Calculated properties

r²SCAN run on A-type holmium(III) oxide finished: bulk over shear modulus = 2.92, longitudinal sound speed = 4.97 km/s, transverse sound speed = 2.41 km/s, mean sound speed = 2.71 km/s, Debye temperature = 341 K, minimum lattice thermal conductivity = 0.98 W/(m K) [experiment: Ho2O3 (Mn2O3 type, Ia-3): longitudinal speed of sound = 5.139 km/s (polycrystal, 298 K, resonance), transverse speed of sound = 2.793 km/s (polycrystal, 298 K, resonance), Debye temperature = 376.9 K (polycrystal, 298 K, from elastic constants)]
r2SCAN+rVV10 run on rhombohedral NaLaSe2 (space group R-3m) finished: bulk over shear modulus = 1.63, longitudinal sound speed = 3.83 km/s, transverse sound speed = 2.23 km/s, mean sound speed = 2.47 km/s, Debye temperature = 242 K, minimum lattice thermal conductivity = 0.50 W/(m K)
r2SCAN+rVV10 run on cubic In4SnSe4 (space group Pa-3) finished: bulk over shear modulus = 1.90, longitudinal sound speed = 2.99 km/s, transverse sound speed = 1.66 km/s, mean sound speed = 1.85 km/s, Debye temperature = 180 K, minimum lattice thermal conductivity = 0.37 W/(m K)
r²SCAN run on Na4MgSi2Se6 (space group C2) finished: bulk over shear modulus = 1.50, longitudinal sound speed = 4.12 km/s, transverse sound speed = 2.45 km/s, mean sound speed = 2.71 km/s, Debye temperature = 281 K, minimum lattice thermal conductivity = 0.61 W/(m K)
r²SCAN run on Y2Pt5Ga4 (space group Fmmm) (remark: metallic, and in good metals electrons carry most of the heat) finished: bulk over shear modulus = 2.69, longitudinal sound speed = 4.27 km/s, transverse sound speed = 2.13 km/s, mean sound speed = 2.39 km/s, Debye temperature = 269 K, minimum lattice thermal conductivity = 0.68 W/(m K)
r²SCAN run on Ti4NbGa3 (space group I4/mmm) (remark: metallic, and in good metals electrons carry most of the heat) finished: bulk over shear modulus = 2.26, longitudinal sound speed = 5.75 km/s, transverse sound speed = 3.03 km/s, mean sound speed = 3.39 km/s, Debye temperature = 401 K, minimum lattice thermal conductivity = 1.0 W/(m K)
r²SCAN run on rhombohedral PrAgAl2 (space group R-3m) (remark: metallic, and in good metals electrons carry most of the heat) finished: bulk over shear modulus = 1.95, longitudinal sound speed = 4.80 km/s, transverse sound speed = 2.65 km/s, mean sound speed = 2.95 km/s, Debye temperature = 320 K, minimum lattice thermal conductivity = 0.74 W/(m K)
r²SCAN run on tetragonal Sc5Ru4Ga (space group P4/mmm) (remark: metallic, and in good metals electrons carry most of the heat) finished: bulk over shear modulus = 2.27, longitudinal sound speed = 5.51 km/s, transverse sound speed = 2.90 km/s, mean sound speed = 3.25 km/s, Debye temperature = 378 K, minimum lattice thermal conductivity = 0.96 W/(m K)